Computed values

- H at an interstitial site in amorphous In-Hf oxide (In:Hf = 5:1 at. ratio), N = 155 atoms, sample 4, EF − E_CBM = 0, with respect to ½H2: DD-PBE0 (remark: a learned potential made the glass; not checked against measurements) lowest defect formation energy over all sites, charge state +1 -0.89 eV, E_form at the most stable site (q = -1, hydride only for q = -1) 0.47 eV
- H at an interstitial site in amorphous In-Sn oxide (In:Sn = 9:1 at. ratio), N = 153 atoms, sample 6, EF − E_CBM = 0, with respect to ½H2: HISS (remark: a learned potential made the glass; not checked against measurements) lowest defect formation energy over all sites, charge state +1 -1.64 eV, E_form at the most stable site (q = -1, hydride only for q = -1) 0.81 eV
- hydrogen interstitial (H_i) in a-In-Hf-Zn-O with In:Hf:Zn = 3:1:2, N = 145 atoms, sample 4, EF − E_CBM = 0, with respect to ½H2: DD-PBE0 (remark: a learned potential made the glass; not checked against measurements; includes a lasting rearrangement of the glass) most-stable-site formation energy (charge -1, OH plus two adjacent trapped electrons) -0.36 eV
- H at an interstitial site in amorphous In-Si oxide (In:Si = 5:1 at. ratio), N = 155 atoms, sample 2, EF − E_CBM = 0, with respect to ½H2: DD-PBE0 (remark: a learned potential made the glass; not checked against measurements; includes a lasting rearrangement of the glass) most-stable-site formation energy (charge -1, OH plus two adjacent trapped electrons) -0.79 eV